Computed values

WC gives K2TaNbO6 (space group Imm2) (remark: doubtful: the cell and its end members may not have kept one structure) an excess enthalpy over a mechanical mixture of Amm2 KNbO3 and Amm2 KTaO3 of 3.660 meV atom⁻¹.